With HSEsol, we obtain for a (1 0 0) slab of CdMgSSe (No. 31) (4.2 Å film) a calculated minimum vertical band gap of 3.746 eV.

Calculations on CuLi5O4 (No. 2) with r²SCAN+D3(BJ) yield a calculated minimum vertical band gap of 1.466 eV.

Calculations on a (11-20) slab of Cd2Mg2S3Te (No. 156) (8.4 Å film) with HSE yield a calculated minimum vertical band gap of 2.615 eV.

With r²SCAN, we obtain for a slab cut parallel to the (11-20) plane of CdBaOS (about 8 Å thick (on the ordered crystal's own axes), with Ca for the outermost Ba) a calculated minimum vertical band gap of 2.650 eV.

Calculations on a (11-20) slab of SrHOCl (No. 186) (6.2 Å film) with HSE yield a calculated minimum vertical band gap of 5.514 eV.

Calculations on a (11-20) slab of ZnLiNaTe2 (No. 156) (8.8 Å film) with HSE yield a calculated minimum vertical band gap of 2.698 eV.

Calculations on a (1 0 0) slab of Hg2SeTe (No. 31) (4.5 Å film) with HSE12 yield a calculated minimum vertical band gap of 2.170 eV.

Calculations on ZnCu2Br4 (No. 121) with HSE yield a calculated minimum vertical band gap of 2.862 eV.

With GW (G₀W₀@r²SCAN), we obtain for HfSiC2 (Pmc21) a calculated minimum vertical band gap of 0.957 eV.

With PBEsol+D3(BJ), we obtain for a sheet of InGa3TeSe3 (Cm) (2 layers) a calculated minimum vertical band gap of 0.866 eV.

Calculations on a (11-20) slab of Pb2MgS2Se (No. 156) (8.1 Å film) with HSE03 yield a calculated minimum vertical band gap of 2.469 eV.

With HSE, we obtain for a (11-20) slab of Na2K3RbAs2 (No. 156) (5.3 Å film) a calculated minimum vertical band gap of 0.584 eV.